Calculated properties

When the reaction O-SiHMe2* + H → O-SiMe2* + H2 (hydrogen abstraction by a radical; following O-H* + SiH2Me2 → O-SiHMe2* + H2; the grafted Si is bonded to one O of the surface) on α-cristobalite SiO2(101) with a single-silanol density of 4.9 nm⁻² (computational cell spanning 1.63 nm^2) is calculated with r2SCAN+rVV10, the computed thin-slab band gap including surface states before the reaction is 6.19 eV and the computed gap between the highest occupied and lowest unoccupied levels of the reacted thin slab (surface states included, any gaseous product removed) is 2.48 eV.
We ran HSE06-D3(BJ)//r2SCAN+rVV10 on the reaction Si-H* + InMe3 → Si-InMe2* + CH4 (ligand exchange on a hydrogen-ended surface) on H-passivated Si(111) with a single H on every outermost Si atom (computational cell spanning 1.15 nm^2) (remark: its k-points omit Γ, so the gap may be too wide) and found that its computed thin-slab band gap including surface states before the reaction is 1.85 eV, its highest occupied orbital energy E_HOMO of the unreacted slab (vacuum level at zero) is -5.27 eV, its slab LUMO energy relative to vacuum before the reaction step is -3.42 eV, its computed E_LUMO − E_HOMO of the thin slab in the TS configuration (surface states counted) is 1.85 eV, its computed gap between the highest occupied and lowest unoccupied levels of the reacted thin slab (surface states included, any gaseous product removed) is 1.85 eV and its slab HOMO energy vs. vacuum after reaction (any gas-phase product removed) is -5.08 eV.
When the etch step (*N)2(*NH)Si(OH) + HF(g) → (*N)(*NH)SiF(OH) + *NH (HF breaking the Si-N back bond (to *N)) on (0001) surface of β-Si3N4 terminated by OH (6.0 nm⁻²) and NH (6.0 nm⁻²) (lateral cell size: 1.50 nm²) is calculated with HSE06-D3(BJ)//r2SCAN+rVV10 (remark: one edge is a state of the slab's back; the surface is metastable, as it has a lower form), the computed band gap of the thin slab before the reaction step, including surface states is 5.02 eV, the slab valence band maximum (VBM) including surface states, relative to vacuum, before reaction is -7.26 eV, the lowest unoccupied level of the slab relative to the vacuum level before reaction is -2.24 eV and the computed bandgap of the thin slab with surface states in the adsorbed-product configuration is 5.05 eV.